First-principles data

The reaction HI(g) → I(surface) + 1/2 H2(g) on initially bare TiN(100), after adsorbing 1.4 I per nm² (0.71 nm² cell) was studied in RPBE//r²SCAN+rVV10 (remark: not checked against measurements), where its mean reaction energy (from zero up to this coverage) equals -1.45 eV.